Computed values

Q: What does r2SCAN+rVV10 with HSE06 band edges give for AlGaAs2 (100) [zincblende (110)]/ZnAl2Te4 (100)?
A: The valence band offset of AlGaAs2 with respect to ZnAl2Te4 is 0.459 eV and the conduction band offset of AlGaAs2 with respect to ZnAl2Te4 is 0.0129 eV.

Task: estimate the r2SCAN+rVV10 with HSE06 band edges result for cubic ZnS (110)/Mg2Sn (110).
Answer: valence band offset of ZnS with respect to Mg2Sn -1.70 eV and conduction band offset of ZnS with respect to Mg2Sn 1.67 eV

Task: estimate the r2SCAN+rVV10 with HSE06 band edges result for cubic CuI (110)/CuAlS2 (110).
Answer: valence band offset of CuI with respect to CuAlS2 0.304 eV and conduction band offset of CuI with respect to CuAlS2 -0.276 eV

Q: What does r2SCAN+rVV10 with HSE06 band edges give for PrBr3 (10-10)/InGaZnO4 (11-20) (remark: 4f levels left out)?
A: The valence band offset of PrBr3 with respect to InGaZnO4 is 0.0859 eV and the conduction band offset of PrBr3 with respect to InGaZnO4 is 1.41 eV.

Q: What does r2SCAN+rVV10 with HSE06 band edges give for ScAlCO (01-12)/t-HfO2 (101)?
A: The valence band offset of ScAlCO with respect to HfO2 is 4.18 eV and the conduction band offset of ScAlCO with respect to HfO2 is -0.957 eV.

Task: estimate the r2SCAN+rVV10 with HSE06 band edges result for BaHCl (001)/KCl (100).
Answer: valence band offset of BaHCl with respect to KCl 2.36 eV and conduction band offset of BaHCl with respect to KCl 0.200 eV

Task: estimate the r2SCAN+rVV10 with HSE06 band edges result for NaBr (100)/BaZrO3 (100).
Answer: valence band offset of NaBr with respect to BaZrO3 0.904 eV and conduction band offset of NaBr with respect to BaZrO3 1.56 eV

Q: What does r2SCAN+rVV10 with HSE06 band edges give for SrMoO4 (001)/Cu3VSe4 (100)?
A: The valence band offset of SrMoO4 with respect to Cu3VSe4 is -2.44 eV and the conduction band offset of SrMoO4 with respect to Cu3VSe4 is 1.05 eV.

Q: What does r2SCAN+rVV10 with HSE06 band edges give for WO3 (001)/AgTcO4 (001)?
A: The valence band offset of WO3 with respect to AgTcO4 is -0.0224 eV and the conduction band offset of WO3 with respect to AgTcO4 is -0.875 eV.

Q: What does r2SCAN+rVV10 with HSE06 band edges give for cubic ZnS (110)/Sr3V2O8 (01-12)?
A: The valence band offset of ZnS with respect to Sr3V2O8 is 2.31 eV and the conduction band offset of ZnS with respect to Sr3V2O8 is 0.477 eV.

Q: What does r2SCAN+rVV10 with HSE06 band edges give for Fm-3m MgO(100) on Immm Rb2PtS2(011)?
A: The valence band offset of MgO with respect to Rb2PtS2 is -2.21 eV and the conduction band offset of MgO with respect to Rb2PtS2 is 2.07 eV.

Q: What does r2SCAN+rVV10 with HSE06 band edges give for KMgF3 (110)/cubic HfO2 (110)?
A: The valence band offset of KMgF3 with respect to HfO2 is -2.76 eV and the conduction band offset of KMgF3 with respect to HfO2 is 1.61 eV.

Q: What does r2SCAN+rVV10 with HSE06 band edges give for BaO (100)/RbF (100)?
A: The valence band offset of BaO with respect to RbF is 3.85 eV and the conduction band offset of BaO with respect to RbF is -0.669 eV.

Task: estimate the r2SCAN+rVV10 with HSE06 band edges result for K2SnCl6 (100)/AlGaN2 (010) [wurtzite (10-10)].
Answer: valence band offset of K2SnCl6 with respect to AlGaN2 -2.43 eV and conduction band offset of K2SnCl6 with respect to AlGaN2 -3.12 eV

Q: What does r2SCAN+rVV10 with HSE06 band edges give for CaMoO4 (001)/In2O3 (100)?
A: The valence band offset of CaMoO4 with respect to In2O3 is -0.761 eV and the conduction band offset of CaMoO4 with respect to In2O3 is 1.46 eV.

Q: What does r2SCAN+rVV10 with HSE06 band edges give for BaTiF6 (11-20)/SrCu2O2 (101)?
A: The valence band offset of BaTiF6 with respect to SrCu2O2 is -5.16 eV and the conduction band offset of BaTiF6 with respect to SrCu2O2 is -1.62 eV.